Simulation summary

CuAu-I ordered InGaAs2, Te_{As}–C_{As} complex, In and Ga in alternate (001) planes (the real alloy is mostly random), charge 0
functional: r²SCAN
remark: such values missed their lab check, which had only other elements; one k-point can split like atoms by about 0.3 eV
initial-state In 3d binding-energy shift from the perfect crystal (one atom 6.7 Å from the defect's centre): -0.11 eV